Computed values

At the r²SCAN+rVV10 level, a free-standing (101) film of 6 cation layers cut from tetragonal (P42/nmc) ZrO2 (indexed on a 3.6 × 3.6 × 5.2 Å cell, bare, doped with 1 Al for Zr and 1 interstitial H per 45 Å² cell, dopants in the second cation layer) (remark: this method missed its lab check; the doped film is only metastable with the dopants in the middle) shows a segregation energy from the film's middle (negative if favorable) of -0.508 eV per Al.